Calculated properties

[LDA on r²SCAN+rVV10 geometries] short-circuited Ru(0001)/HfO2(111)/Ru(0001) capacitor with a polar Pca2_1 film, 6 cation planes thick, hcp Ru strained to fit the film, abrupt single-domain model, polarization counted from cubic fluorite, polarized from bottom to top, with one O vacancy just under cation plane 3 from the bottom (by its place in the cubic fluorite), on a site that is fourfold in the bulk, one per 45 Å², neutral cell (remark: not checked against measurements): E_f(vacancy) (vs. O2 at 0 K, uncorrected) = 6.71 eV